Calculated properties

According to HSE06, interstitial Ga diffusion in GeO2 (No. 136) (rutile, q = +3) has a migration barrier along [0 0 1] of 0.42 eV.
At the r2SCAN on a learned potential's paths level, vacancy-mediated O self-diffusion in orthorhombic CaZrO3 (ion charge: -2, path: the easiest) shows a diffusion barrier of 0.55 eV.
At the RPA+ on HSE06's orbitals level, interstitial Ni diffusion in Si2N2O (orthorhombic, q = +1, unpaired electrons: 1) (remark: this method missed its lab check) shows a migration barrier along [0 0 1] of 0.17 eV.
According to HSE06, interstitial C diffusion in ZnO (q = +2) (remark: this method missed its lab check) has a migration energy barrier Em within the (0 0 1) plane of 1.30 eV.
According to HSE06, F migration by the interstitial mechanism in Ga2O3 (β-phase, charge -1) (remark: this method missed its lab check) has a migration barrier along [0 1 0] of 0.54 eV.
According to HSE06, interstitial Hf diffusion in InGaZnO4 (No. 10) (ordered crystalline, q = +4) (remark: In r2SCAN a form with the displaced host atom further from the guest, or the host further rearranged, lies up to 0.9 eV below the lowest compact form) has a migration barrier along [0 1 0] of 1.46 eV.
According to r2SCAN on a learned potential's paths, Tl migration by the vacancy mechanism in Tl2Cr2O7 (P-1) (charge: 1, path: the easiest) has a diffusion barrier of 0.52 eV.
According to CCSD(T) embedded in RPA+, Cl migration by the interstitial mechanism in Al2O3 (corundum, charge +1) (remark: this method missed its lab check) has a migration barrier in all three dimensions of 1.72 eV.
At the r2SCAN on a learned potential's paths level, vacancy-mediated Sr self-diffusion in Sr5Ta4O15 (No. 165) (ion charge: 2, path: the easiest) shows a diffusion barrier of 0.67 eV.
At the HSE06 level, Si-vacancy-assisted migration of Si-site Bi in SiC (No. 186) (4H, q = -2, unpaired electrons: 1) shows a 2D migration barrier in the (0 0 1) plane of 3.43 eV and a highest TS energy among impurity hops of 1.87 eV.
According to r²SCAN, interstitial vanadium diffusion in SnO2 (No. 136) (rutile, q = +4, unpaired electrons: 1) has a migration barrier along [0 0 1] of 0.66 eV and an activation barrier for 3D migration (upper bound) of 1.34 eV.
At the RPA+ on HSE06's orbitals level, interstitial Si diffusion in BAs (zinc-blende, q = 0) (remark: this method missed its lab check) shows a migration barrier in all three dimensions of 1.95 eV.